Calculated properties

the reaction Ru(dmbd)(CO)3(g) + 5/4 CH3OH(g) → Ru(s) + 5/4 dmbd(g) + 3/2 CO2(g) + 5/4 HCHO(g) (dmbd: 2,3-dimethylbutadiene) was studied in optB88-vdW//rev-vdW-DF2 (remark: this method missed its lab check, putting depositions too far uphill), where its electronic reaction energy equals 0.51 eV, its reaction free energy with each gas at 1 bar (200 °C) equals -0.65 eV, its reaction free energy with each gas at 1 bar (300 °C) equals -0.87 eV and its reaction free energy with each gas at 1 bar (400 °C) equals -1.08 eV.
the reaction Rh(C2H4)2(acac)(g) + 3 Zn(C2H5)2(g) → Rh(s) + 3 Zn(g) + 19/2 C2H4(g) + 2 CO(g) + 7/2 H2(g) (acac: acetylacetonate) was studied in RPBE//rev-vdW-DF2 (remark: this method missed its lab check, putting depositions too far uphill), where its electronic reaction energy equals 8.08 eV, its reaction free energy with each gas at 1 bar (200 °C) equals -2.27 eV, its reaction free energy with each gas at 1 bar (300 °C) equals -4.15 eV and its reaction free energy with each gas at 1 bar (400 °C) equals -6.02 eV.
the reaction MoO2Cl2(g) + CH3OH(g) → Mo(s) + HCHO(g) + O2(g) + 2 HCl(g) was studied in optB88-vdW//rev-vdW-DF2 (remark: this method missed its lab check, putting depositions too far uphill), where its electronic reaction energy equals 6.72 eV, its reaction free energy with each gas at 1 bar (200 °C) equals 5.21 eV, its reaction free energy with each gas at 1 bar (300 °C) equals 4.95 eV and its reaction free energy with each gas at 1 bar (400 °C) equals 4.70 eV.
the reaction 4 Rh(s) + Si2H6(g) → 2 Rh2Si(s) + 3 H2(g) was studied in r²SCAN+rVV10//rev-vdW-DF2 (remark: not checked against measurements), where its electronic reaction energy equals -5.00 eV, its reaction free energy with each gas at 1 bar (200 °C) equals -6.02 eV, its reaction free energy with each gas at 1 bar (300 °C) equals -6.21 eV and its reaction free energy with each gas at 1 bar (400 °C) equals -6.40 eV.
Within RPBE//rev-vdW-DF2, the deposition of solid Ir from IrF<sub>6</sub> vapor and 3/4 equiv of gaseous Si<sub>2</sub>H<sub>6</sub> with 3/2 SiF<sub>4</sub> and 9/4 H<sub>2</sub> as gaseous byproducts (remark: this method missed its lab check, putting depositions too far uphill) is found to have an electronic reaction energy of -13.00 eV, a reaction free energy with each gas at 1 bar (200 °C) of -14.04 eV, a reaction free energy with each gas at 1 bar (300 °C) of -14.24 eV and a reaction free energy with each gas at 1 bar (400 °C) of -14.45 eV.
the reaction TiCl<sub>4</sub>(g) + 4/3 Si<sub>3</sub>H<sub>8</sub>(g) → TiSi<sub>2</sub>(s) + 2 SiCl<sub>2</sub>(g) + 16/3 H<sub>2</sub>(g), per TiCl<sub>4</sub> consumed was studied in optB88-vdW//rev-vdW-DF2 (remark: this method missed its lab check, putting depositions too far uphill), where its electronic reaction energy equals 2.61 eV, its reaction free energy with each gas at 1 bar (200 °C) equals -0.33 eV, its reaction free energy with each gas at 1 bar (300 °C) equals -0.88 eV and its reaction free energy with each gas at 1 bar (400 °C) equals -1.43 eV.
the reaction 4 Ir(C2H4)2Cp(g) + 7 SiH2Cl2(g) → Ir4Si5(s) + 4 CpH(g) + 2 SiCl2(g) + 8 C2H4(g) + 10 HCl(g) was studied in r²SCAN+rVV10//rev-vdW-DF2 (remark: this method missed its lab check, putting depositions too far uphill), where its electronic reaction energy equals 4.80 eV, its reaction free energy with each gas at 1 bar (200 °C) equals -4.58 eV, its reaction free energy with each gas at 1 bar (300 °C) equals -6.42 eV and its reaction free energy with each gas at 1 bar (400 °C) equals -8.25 eV.
the reaction 3 IrF6(g) + 19 SiH2I2(g) → Ir3Si5(s) + 9/2 SiF4(g) + 19/2 SiI4(g) + 19 H2(g) was studied in optB88-vdW//rev-vdW-DF2 (remark: this method missed its lab check, putting depositions too far uphill), where its electronic reaction energy equals -46.11 eV, its reaction free energy with each gas at 1 bar (200 °C) equals -50.27 eV, its reaction free energy with each gas at 1 bar (300 °C) equals -51.02 eV and its reaction free energy with each gas at 1 bar (400 °C) equals -51.82 eV.